Calculated properties

Crystal; Space group; System; Theory; Ionization potential (IP) [eV]
sodium yttrium bismuth telluride Na₂YBiTe₄; P2/m, #10; (111) surface; r2SCAN+rVV10; 4.98
Zn₂SnSiN₄; Pna2₁, #33; (110) surface; r2SCAN+rVV10; 5.07
thorium molybdenum oxide Th₂MoO₅; I4/m, #87; (121) surface; DFT (r2SCAN); 3.17
K2PdSb2; Cmcm; (010) surface; DFT (r2SCAN); 2.74
GaAl₄Cr₂V₅O₁₈; P1̄, #2; (001) surface; DFT (r2SCAN); 3.79
cesium barium oxide Cs₂BaO₂; R3̄m, #166; (0001) surface; r2SCAN+rVV10; 1.65
sodium lutetium oxide NaLuO₂; R3̄m, #166; (101̄4) surface; r2SCAN+rVV10; 4.53
K2MgGe; Cmcm; (100) surface; DFT (r2SCAN); 2.15
Na₃BN₂; P2₁/c, #14; (001) surface; DFT (r2SCAN); 2.50
Sr2BeSb2; Ibam; (100) surface; r2SCAN+rVV10; 3.17
magnesium bismuth telluride Mg₅Bi₂Te₂; P4̄m2, #115; (100) surface; r2SCAN+rVV10; 4.81
GeMoO5; P4/n; (001) surface; r2SCAN+U+rVV10; 8.92